## silver atom replacing iridium at the Σ3 [1-10](112) symmetric tilt grain boundary in IrAl of CsCl type, substituted for Ir where the boundary is most open, one solute atom per 0.88 nm² of grain boundary
r2SCAN meta-GGA results
remark: not checked against measurements
ΔE_seg from a substitutional site in bulk IrAl (negative = attractive): 0.02 eV